Computed values

formula	symmetry	case	method	result
MgSn2ZnO4	Imm2	-	HSE06+D3	computed band-gap energy 2.27 eV
TiMn4Mo	F-43m	-	PBEsol	compression modulus 270 GPa
ZnWO4	P2/c	uniaxial strain ε = -1% along [001]	HSEsol	computed band-gap energy 4.37 eV
Er2CF2	P-3m1	-	r2SCAN	magnetic moment per atom 1.20 μ_B/atom